DFT-HSE06 run on monoclinic InAuI₂ in C2/m, monoclinic, uniaxial strain ε = +0.5% along [100] finished: average volume per atom = 42.4 Å³/atom
BEEF-vdW run on HfZrO4 in Pc finished: average volume per atom = 11.9 Å³/atom